* MgGe$_2$Sn$_2$O$_5$ (No. 8), on the lattice of MgCd2Sn2O5: DFT-LDA (remark: doubtful: a control may not isolate what it is meant to, or may not be quite as described) theoretical electronic band gap 1.34 eV
* RbSc2TlSe4 (P-6m2), on the lattice of RbY2TlSe4: rSCAN theoretical electronic band gap 1.57 eV
* CdCl3 (C2): M06-SX theoretical electronic band gap 4.58 eV
* Ni3In2 (P-3m1): SG4 theoretical electronic band gap 0.00 eV
* MgCdHg$_2$Se$_4$ (No. 42): TPSSh theoretical electronic band gap 0.99 eV
* Ru2Co2Ni (I4mm): r2SCAN meta-GGA theoretical electronic band gap 0.00 eV
* Ge$_2$SnSiO$_8$ (No. 47), +2% uniaxial strain along [001]: evGW0@PBEsol theoretical electronic band gap 3.91 eV
* MoSiGe (No. 153), +1.5% biaxial strain in the (11-20) plane, other dimensions held: HSE06 hybrid DFT theoretical electronic band gap 0.52 eV